Simulation summary

Task: estimate the r²SCAN result for yttrium on the barium site in BaCa2Mg (space group #12) (1 of 8 replaced).
Answer: ΔE_sub 0.18 eV

Q: What does r²SCAN give for rhodium on the molybdenum site in molybdenum diphosphide (space group #36) (1 of 12 replaced)?
A: The ΔE_sub is 1.11 eV.